Calculated properties

Compound  Space group  Theory  Remark  Result
Fm-3m SrS(100) on F-43m BAs(100)  -  r2SCAN+rVV10 with HSE06 band edges  -  valence band step from BAs to SrS -1.75 eV; conduction band step from BAs to SrS -0.0912 eV
In in Cu at 600 K  -  DFT-r2SCAN  -  free energy of grain boundary segregation -0.570 eV; strongest segregation energy -0.925 eV; volume change per dissolved impurity atom 9.81 Å3
CdS0.75Te0.25/In0.6875Ga0.3125As on InP(110)  -  HSE06 + spin-orbit coupling  -  valence band step from In$_{0.6875}$Ga$_{0.3125}$As to CdS$_{0.75}$Te$_{0.25}$ -0.705 eV; calculated energy gap of CdS$_{0.75}$Te$_{0.25}$ 1.38 eV; calculated energy gap of In$_{0.6875}$Ga$_{0.3125}$As 0.500 eV
amorphous P0.7Si0.3O2.35 on 4H-SiC  -  dielectric-dependent PBE0  a learned potential made the glass  calculated dielectric film band gap (E$_{g}$) 9.71 eV
zircon-type HfSiO$_{4}$(100) on a tetragonal Bi$_{2}$O$_{2}$Se(101) substrate  -  r2SCAN+rVV10  -  work of separation 0.337 J/m2; minimum distance across the interface d$_{min}$ 2.73 Å; dipole-induced potential shift at the interface 0.0363 eV
trigonal SrMg$_{2}$Bi$_{2}$(10-11)/tetragonal Zr$_{3}$GeO$_{8}$(101) stack, lattice match 2  -  r2SCAN+rVV10 with HSE06 band edges  -  valence band step from Zr$_{3}$GeO$_{8}$ to SrMg$_{2}$Bi$_{2}$ 4.70 eV; conduction band step from Zr$_{3}$GeO$_{8}$ to SrMg$_{2}$Bi$_{2}$ -0.451 eV
Al0.4375Ga0.5625As/GaAs0.75P0.25 on GaAs(001)  -  HSE06 + spin-orbit coupling  -  conduction band step from Al$_{0.4375}$Ga$_{0.5625}$As to GaAs$_{0.75}$P$_{0.25}$ -0.224 eV; valence band step from GaAs$_{0.75}$P$_{0.25}$ to Al$_{0.4375}$Ga$_{0.5625}$As -0.185 eV; calculated energy gap of Al$_{0.4375}$Ga$_{0.5625}$As 1.92 eV; calculated energy gap of GaAs$_{0.75}$P$_{0.25}$ 1.51 eV
R-3m Ca2Pt3O8(0001) on Fm-3m Rb2Te(111)  -  r2SCAN+rVV10  -  work of separation 0.977 J/m2; minimum distance across the interface d$_{min}$ 2.87 Å; dipole-induced potential shift at the interface -0.755 eV
Fm-3m Yb(100) on P4/nmm SrHCl(001)  -  r2SCAN+rVV10  this method failed a lab check: work of separation  work of separation 0.400 J/m2
I41md TaP(103) on Fm-3m CaF2(111)  -  r2SCAN+rVV10  this method failed a lab check: work of separation  work of separation 0.630 J/m2
orthorhombic Si$_{2}$N$_{2}$O(010)/cubic Si(111) stack  -  r2SCAN+rVV10 with HSE06 band edges  -  valence band step from Si to Si$_{2}$N$_{2}$O -2.42 eV; conduction band step from Si to Si$_{2}$N$_{2}$O 3.12 eV
BaCaGeS4  P2_1/m  DFT-HSE06  -  electron complexity factor (HSE06) 1; smallest principal electron effective mass (HSE06) 0.51 m₀; maximum eigenvalue of the electron effective mass tensor at the HSE06 level 1.22 m₀; minimum same-k energy spacing from the lowest conduction band to the next near the conduction band minimum in HSE06 0.10 eV; assured Fermi surface complexity factor for electrons from HSE06 1; assured electron DOS mass m$_{de}$ calculated with the HSE06 hybrid functional 0.82 m₀
GaGeTe on SnS2  -  r2SCAN+rVV10  unreliable, as it has next to no gap  interlayer binding energy 12.4 meV/Å²; interlayer distance d 3.68 Å; interface dipole (ID) -0.0498 eV
cubic BaF$_{2}$(111)/pyroxene-type BiGaO$_{3}$(001) stack  -  r2SCAN+rVV10 with HSE06 band edges  -  valence band step from BiGaO$_{3}$ to BaF$_{2}$ -2.65 eV; conduction band step from BiGaO$_{3}$ to BaF$_{2}$ 3.25 eV
tetragonal Zr$_{3}$Te(110) on a pyroxene-type BiGaO$_{3}$(001) substrate  -  r2SCAN+rVV10  this method failed a lab check: work of separation  work of separation 3.32 J/m2
monoclinic CuAl(001) on a cubic TiPtSn(100) substrate, lattice match 2  -  r2SCAN+rVV10  -  minimum distance across the interface d$_{min}$ 2.45 Å; dipole-induced potential shift at the interface 0.227 eV